Relaxed structures from a DFT study of an O vacancy near the interface of Al2SiO5 on GaN(0001)

They can include metastable forms and reference structures, such as a clean host or a free molecule. Learned potentials proposed many of the starting structures, and made any amorphous part.

A periodic cell (Al60Ga150H8N150O151Si30), relaxed in HSE06:
549
Lattice="11.037 11.47 0 -11.92 11.47 0 0.5053 -0.5656 23.5528" pbc="T T T"
N 7.235 8.607 0.048
N -7.344 9.338 0.004
N -8.334 12.41 0.033
N 3.142 12.406 0.037
N 0.468 1.671 0.07
N 2.691 3.975 0.105
N -3.408 5.551 0.088
N -1.195 7.847 0.084
N -4.244 8.58 0.064
N 0.988 10.144 0.054
N -10.471 10.15 0.054
N -2.099 10.868 0.084
N 9.381 10.875 0.08
N 0.03 13.142 0.07
N 2.257 15.444 0.1
N -3.844 17.029 0.078
N -1.63 19.329 0.077
Ga 3.625 7.549 0.548
Ga -3.464 12.195 0.474
Ga 8.015 12.201 0.491
Ga -6.522 12.965 0.458
Ga 4.941 12.976 0.492
Ga -4.344 15.205 0.539
Ga 1.417 5.31 0.644
Ga -1.611 6.009 0.629
Ga -4.796 6.812 0.64
Ga 5.846 9.839 0.562
Ga -5.596 9.851 0.575
Ga -8.666 10.589 0.631
Ga 2.81 10.57 0.602
Ga 7.13 15.202 0.55
Ga -7.416 15.997 0.59
Ga 4.068 15.996 0.587
Ga 0.984 16.778 0.648
Ga -2.048 17.485 0.621
Ga -5.233 18.297 0.626
Ga 3.193 19.011 0.571
Ga -0.796 3.008 0.653
Ga 0.585 8.34 0.673
Ga -2.545 9.08 0.732
Ga -11.813 11.388 0.723
Ga -0.338 11.389 0.724
Ga -9.677 13.676 0.699
Ga 1.802 13.672 0.699
Ga -1.229 14.479 0.659
Ga 0.147 19.816 0.673
Ga -2.989 20.557 0.726
N -3.881 3.741 2.519
N 3.612 7.57 2.544
N -5.624 9.886 2.537
N 5.845 9.885 2.528
N -3.452 12.162 2.468
N 8.028 12.163 2.477
N -6.519 12.916 2.459
N 4.954 12.921 2.477
N -4.319 15.215 2.513
N -0.791 2.983 2.598
N 1.424 5.302 2.593
N -1.657 6.042 2.583
N -4.761 6.808 2.594
N -7.862 7.571 2.552
N 0.559 8.339 2.603
N -2.534 9.102 2.646
N -8.721 10.628 2.577
N 2.754 10.626 2.562
N -11.825 11.383 2.639
N -0.349 11.385 2.641
N -9.628 13.668 2.622
N 1.85 13.669 2.622
N -1.229 14.456 2.601
N -7.412 15.974 2.561
N 4.068 15.975 2.559
N 0.987 16.774 2.595
N -2.095 17.516 2.575
N -5.199 18.284 2.584
N 0.121 19.812 2.602
N -2.976 20.575 2.641
Ga -2.57 2.47 3.176
Ga 2.75 4.004 3.2
Ga -0.337 4.77 3.221
Ga -3.436 5.525 3.189
Ga -6.535 6.29 3.185
Ga 4.944 6.295 3.173
Ga 1.882 7.069 3.242
Ga -1.207 7.82 3.24
Ga -4.322 8.593 3.212
Ga 7.153 8.597 3.205
Ga -7.392 9.35 3.187
Ga 4.078 9.347 3.18
Ga -10.477 10.124 3.248
Ga 1.001 10.123 3.243
Ga -2.133 10.903 3.224
Ga 9.347 10.903 3.225
Ga -5.203 11.666 3.168
Ga 6.272 11.662 3.167
Ga -8.267 12.408 3.2
Ga 3.203 12.401 3.199
Ga -3.012 13.941 3.169
Ga -6.085 14.7 3.151
Ga 5.391 14.702 3.164
Ga 2.31 15.472 3.202
Ga -0.779 16.243 3.219
Ga -3.877 16.998 3.181
Ga 1.441 18.54 3.246
Ga -1.649 19.292 3.236
Ga 0.528 1.705 3.253
Ga 0.086 13.176 3.255
N -2.556 2.465 5.132
N -3.433 5.526 5.146
N -6.533 6.293 5.141
N 4.946 6.293 5.133
N -7.405 9.355 5.148
N 4.071 9.355 5.144
N -5.2 11.656 5.13
N 6.278 11.655 5.129
N -2.997 13.934 5.128
N -6.086 14.701 5.116
N 5.391 14.702 5.123
N -3.873 16.997 5.14
N 0.538 1.698 5.197
N 2.743 3.992 5.157
N -0.336 4.761 5.165
N 1.868 7.065 5.185
N -1.212 7.831 5.184
N -4.323 8.595 5.163
N 7.155 8.596 5.157
N -10.49 10.125 5.191
N 0.987 10.125 5.189
N -2.117 10.894 5.171
N 9.363 10.893 5.17
N -8.286 12.406 5.158
N 3.19 12.404 5.157
N 0.096 13.168 5.199
N 2.301 15.462 5.159
N -0.777 16.233 5.163
N 1.427 18.537 5.187
N -1.653 19.302 5.181
Ga 0.092 -0.086 5.83
Ga 2.312 2.212 5.81
Ga -0.793 2.979 5.787
Ga -3.882 3.737 5.766
Ga 4.512 4.511 5.767
Ga 1.432 5.273 5.796
Ga -1.662 6.038 5.779
Ga -4.771 6.802 5.772
Ga 6.707 6.802 5.766
Ga -7.835 7.572 5.801
Ga 3.644 7.57 5.796
Ga 0.555 8.345 5.829
Ga -2.556 9.103 5.797
Ga 8.922 9.102 5.794
Ga -5.647 9.871 5.791
Ga 5.828 9.869 5.787
Ga -8.721 10.624 5.821
Ga 2.755 10.622 5.82
Ga -0.349 11.383 5.83
Ga -3.439 12.163 5.794
Ga 8.039 12.162 5.792
Ga -6.525 12.929 5.779
Ga 4.95 12.927 5.777
Ga 1.869 13.681 5.812
Ga -1.236 14.45 5.786
Ga -4.324 15.208 5.761
Ga 4.069 15.981 5.774
Ga 0.99 16.744 5.797
Ga -2.105 17.509 5.776
Ga 0.112 19.815 5.829
N -0.785 2.976 7.736
N -3.881 3.733 7.719
N 4.502 4.511 7.722
N 1.434 5.274 7.742
N -1.65 6.038 7.72
N -4.776 6.799 7.722
N 6.701 6.798 7.717
N -7.836 7.565 7.744
N 3.643 7.564 7.741
N 8.926 9.095 7.747
N -5.654 9.871 7.744
N 5.823 9.87 7.74
N -3.428 12.159 7.744
N 8.051 12.158 7.741
N -6.538 12.932 7.727
N 4.938 12.932 7.725
N -1.228 14.448 7.736
N -4.323 15.202 7.716
N 4.059 15.982 7.726
N 0.991 16.745 7.742
N -2.093 17.508 7.718
N 0.084 -0.094 7.793
N 2.303 2.205 7.779
N 0.565 8.359 7.78
N -2.553 9.096 7.75
N -8.733 10.617 7.785
N 2.745 10.616 7.784
N -0.357 11.375 7.794
N 1.861 13.674 7.78
N 0.122 19.828 7.78
Ga -3.43 5.533 8.306
Ga -5.206 11.666 8.35
Ga 6.271 11.666 8.343
Ga -3.873 17.002 8.304
Ga 0.521 1.697 8.39
Ga -2.546 2.474 8.371
Ga 2.752 4.005 8.389
Ga -0.328 4.759 8.354
Ga -6.537 6.281 8.4
Ga 4.941 6.28 8.397
Ga 1.887 7.058 8.385
Ga -1.208 7.824 8.359
Ga -4.328 8.582 8.365
Ga 7.15 8.58 8.358
Ga -7.409 9.329 8.426
Ga 4.067 9.327 8.423
Ga -2.133 10.87 8.423
Ga 9.345 10.869 8.42
Ga -8.281 12.395 8.406
Ga 3.197 12.392 8.408
Ga 0.078 13.167 8.389
Ga -2.988 13.945 8.372
Ga -6.1 14.719 8.361
Ga 5.378 14.718 8.36
Ga 2.308 15.475 8.389
Ga -0.771 16.23 8.353
Ga 1.445 18.529 8.386
Ga -1.651 19.294 8.359
Ga -10.493 10.138 8.466
Ga 0.987 10.138 8.469
N -3.408 5.543 10.23
N -3.852 17.011 10.23
N -2.532 2.489 10.331
N -0.313 4.75 10.303
N 1.891 7.052 10.317
N -1.176 7.809 10.294
N -4.341 8.569 10.306
N 7.138 8.566 10.298
N -5.212 11.693 10.275
N 6.265 11.695 10.266
N -2.975 13.96 10.333
N -6.109 14.733 10.308
N 5.37 14.734 10.306
N -0.756 16.223 10.304
N 1.45 18.523 10.317
N -1.618 19.278 10.295
N 0.502 1.69 10.353
N 2.738 4.002 10.359
N 4.934 6.254 10.356
N -7.409 9.298 10.378
N 4.067 9.294 10.375
N -2.173 10.859 10.401
N 9.304 10.858 10.398
N -8.284 12.387 10.374
N 3.194 12.383 10.378
N 0.059 13.161 10.353
N 2.295 15.473 10.356
N 4.495 17.726 10.358
N -10.508 10.168 10.479
N 0.973 10.169 10.482
Ga -3.883 3.79 10.849
Ga -1.649 6.036 10.844
Ga -2.095 17.506 10.845
Ga 2.284 2.203 10.885
Ga -4.762 6.774 10.886
Ga 6.714 6.773 10.882
Ga 0.576 8.32 10.938
Ga -5.639 9.883 10.913
Ga 5.839 9.882 10.895
Ga -6.52 12.936 10.938
Ga 4.958 12.936 10.935
Ga 1.842 13.673 10.882
Ga -4.327 15.259 10.854
Ga 0.134 19.789 10.938
Ga -0.78 3.002 10.972
Ga 4.495 4.502 11.044
Ga 1.429 5.299 10.952
Ga -2.57 9.017 10.996
Ga 8.906 9.017 10.993
Ga -0.437 11.406 11.042
Ga 11.039 11.406 11.04
Ga -3.483 12.185 10.962
Ga 7.993 12.184 10.956
Ga -1.222 14.474 10.97
Ga 4.053 15.974 11.039
Ga 0.987 16.769 10.952
Ga -7.845 7.521 11.104
Ga 3.632 7.518 11.106
Ga -8.672 10.592 11.094
Ga 2.811 10.587 11.106
H -2.445 8.661 12.482
H -2.894 20.13 12.479
O -5.486 10.337 12.63
O 5.999 10.342 12.607
O 2.23 2.083 12.746
O -3.908 3.822 12.696
O -1.682 5.663 12.686
O -4.629 6.396 12.669
O 0.94 8.174 12.746
O 1.784 13.562 12.742
O -4.358 15.29 12.703
O -2.137 17.133 12.689
O -5.08 17.868 12.668
O -3.581 12.551 12.833
O 7.896 12.553 12.825
O -6.467 13.283 12.798
O 5.008 13.291 12.794
O 0.5 19.643 12.751
O -0.402 0.374 12.893
O -0.372 3.149 12.877
O 4.157 4.146 12.919
O 1.183 5.443 12.852
O 3.555 7.065 12.882
O 3.285 10.422 12.873
O -8.202 10.454 12.861
O -0.839 11.845 12.896
O -0.819 14.625 12.875
O 3.708 15.627 12.908
O 0.736 16.922 12.852
O 3.109 18.544 12.88
Al -4.814 13.727 13.425
Al 6.664 13.73 13.412
Al 0.613 1.768 13.514
Al -0.34 4.823 13.479
Al -3.278 5.419 13.493
Al 0.169 13.246 13.511
Al -0.787 16.299 13.473
Al -3.733 16.892 13.499
Al -8.056 13.702 13.602
Al 3.415 13.703 13.599
Al 2.156 6.629 13.79
Al 1.702 18.123 13.781
Al -2.421 11.65 13.881
Al 9.053 11.654 13.876
O -3.336 10.083 14.006
O 8.136 10.09 14
Si -5.021 10.059 14.109
Si 6.451 10.074 14.09
Si 0.55 8.799 14.18
Si 0.098 20.282 14.178
Al -5.114 7.022 14.275
Al 6.352 7.034 14.269
O -10.164 10.201 14.423
O 1.334 10.179 14.447
Si -8.627 10.795 14.356
Si 2.864 10.783 14.368
Si 3.831 16.226 14.437
Si 4.286 4.742 14.451
O -0.983 8.863 14.488
O -1.435 20.334 14.48
O -3.341 7.016 14.604
O -5.52 8.624 14.623
O 5.949 8.641 14.61
O -8.47 12.36 14.643
O 3.004 12.351 14.623
O -3.796 18.498 14.604
O 5.561 5.591 14.832
Al -2.644 8.618 14.843
Al 8.822 8.628 14.842
O 5.115 17.057 14.827
O -2.698 4.466 14.857
O -3.171 15.938 14.868
O 2.955 5.486 15.097
O 1.158 7.516 15.068
O -4.833 13.835 15.1
O 6.67 13.864 15.084
O -7.813 14.701 15.143
O 3.639 14.716 15.128
O 2.51 16.983 15.093
O 0.708 19.005 15.075
O 0.781 1.692 15.186
O -5.421 11.141 15.206
O 6.039 11.177 15.161
O 0.336 13.186 15.184
O -0.733 16.715 15.246
O -0.267 5.227 15.255
O -2.203 12.221 15.457
O 9.27 12.219 15.456
O -7.942 10.255 15.793
O 3.558 10.28 15.828
Si -1.694 4.739 16.013
Si -2.156 16.216 16.013
Al 0.107 6.744 16.431
O -2.883 9.202 16.414
O 8.604 9.231 16.41
Al -0.361 18.216 16.418
Al 1.081 0.808 16.574
Al 5.166 11.11 16.641
Al 0.641 12.298 16.567
Si -5.242 13.873 16.605
Si 6.235 13.912 16.579
Al -6.303 11.068 16.677
O -1.365 3.352 16.839
O 4.867 12.999 16.838
Al -8.285 13.84 16.752
Al 3.187 13.894 16.76
O -1.796 14.837 16.83
O -1.757 6.096 16.94
O -10.727 10.555 16.867
O 0.782 10.584 16.88
O -6.605 12.938 16.884
Al 2.343 16.516 16.946
O -2.228 17.574 16.935
O 1.784 3.472 16.952
Al 2.782 5.018 16.96
Al -2.42 12.801 17.015
Al 9.045 12.815 17.005
O 1.361 14.964 16.953
O -5.34 15.331 17.23
O 6.174 15.365 17.212
Al -8.838 10.569 17.339
O -9.206 12.397 17.3
O 2.265 12.454 17.292
O 1.472 6.161 17.411
O -0.296 8.149 17.393
Al 2.663 10.637 17.375
O 1.005 17.624 17.404
O -0.776 19.601 17.403
O 7.338 13.089 17.538
O -4.121 13.081 17.559
Al 0.24 3.221 17.675
O 3.896 6.595 17.675
O -4.751 6.703 17.718
O 6.718 6.759 17.745
Al -0.194 14.709 17.666
O 3.584 15.393 17.735
O 3.437 18.131 17.715
O 3.997 3.859 17.754
Si -3.297 9.676 17.844
Si 8.144 9.7 17.827
O -4.91 10.102 17.835
O 6.539 10.144 17.772
O -0.161 1.376 17.873
O -0.598 12.859 17.869
Si 0.412 9.422 17.968
Si -0.073 20.88 17.968
Al -3.035 6.7 18.203
O 2.042 9.048 18.175
O -7.27 10.569 18.164
O 4.215 10.808 18.199
O -2.499 11.157 18.192
O 8.933 11.187 18.22
Al -3.478 18.202 18.221
O 1.552 20.491 18.18
Al 2.423 7.314 18.434
Al 1.919 18.761 18.44
Si 5.318 6.889 18.513
Si -6.136 6.995 18.517
Al -6.376 15.548 18.605
Al 5.14 15.62 18.582
O -3.009 8.401 18.812
O 8.448 8.442 18.811
Al -6.125 9.537 19.027
O -0.145 4.09 19.125
O -0.561 15.6 19.108
O 4.963 8.3 19.244
Al 5.432 10.048 19.203
O -0.207 10.198 19.207
Al 10.309 11.623 19.25
O -0.685 21.661 19.204
O -2.627 5.29 19.255
Al -1.154 11.619 19.252
O -3.041 16.803 19.277
Al 7.092 13.229 19.397
Al -4.325 13.277 19.439
O -2.692 14.045 19.425
O -2.298 2.536 19.458
O 5.351 5.589 19.549
Si -1.686 4.079 19.644
O 5.764 14.342 19.638
Si -2.098 15.582 19.641
O 4.921 17.116 19.557
O -5.72 14.304 19.657
O 2.069 6.965 20.038
O 6.658 11.581 19.989
O -4.502 11.676 20.118
O 1.632 18.476 20.069
O -6.011 9.887 20.841
O -0.787 0.907 20.901
O -1.212 12.39 20.898
O 5.342 10.027 21.061
O 1.427 2.58 21.333
O -1.319 3.822 21.275
O 2.329 4.736 21.326
O -2.08 7.218 21.332
O -5.15 7.511 21.346
O 8.028 9.848 21.343
O -10.183 11.113 21.311
O 1.296 11.104 21.32
O 7.227 13.499 21.343
O 0.997 14.056 21.334
O -1.725 15.307 21.27
O 1.914 16.217 21.324
O -2.504 18.801 21.317
O 6.334 7.522 21.358
O -8.495 9.137 21.378
O 2.909 9.052 21.375
O -3.371 9.748 21.374
Si -4.639 10.718 21.391
O -4.192 13.683 21.371
O -7.297 14.142 21.431
O 4.177 14.092 21.419
Al -2.035 2.157 21.526
Al -5.852 5.896 21.482
Al 5.626 5.914 21.518
O 0.344 6.047 21.506
Si 2.379 6.369 21.499
O 4.02 6.708 21.517
O 0.214 8.655 21.475
Si 6.748 10.799 21.471
Al -2.447 13.648 21.536
Si 5.8 14.436 21.511
Si -5.666 14.475 21.524
O -5.253 16.024 21.516
O 6.227 15.985 21.515
O -0.1 17.523 21.506
Si 1.952 17.846 21.513
O 3.589 18.224 21.517
O -0.163 20.121 21.471
Al 0.48 4.236 21.608
Al 4.588 8.456 21.553
Al 0.054 15.714 21.614
Al -3.538 8.06 21.723
Al 7.928 8.135 21.701
Al -6.863 8.485 21.688
Al 0.829 1.006 21.767
Al 3.059 3.226 21.812
Si -9.933 9.62 21.833
Si 1.505 9.599 21.834
Al 0.399 12.477 21.766
Al 2.626 14.69 21.809
Si -0.597 7.311 21.885
Si -1.023 18.806 21.879
H -2.941 5.006 22.623
H -1.592 10.21 22.621
H 9.89 10.231 22.616
H -7.902 11.834 22.568
H 3.591 11.841 22.572
H -3.387 16.479 22.613
N -4.745 11.095 23.191
N 6.732 11.135 23.245
N -2.01 1.937 23.426
N 2.309 6.534 23.389
N -2.438 13.406 23.435
N -5.607 14.179 23.43
N 5.873 14.175 23.423
N 1.879 18.01 23.392
N 0.21 4.178 23.534
N -6.022 5.732 23.535
N 5.458 5.734 23.55
N 4.621 8.756 23.507
N -0.221 15.653 23.537
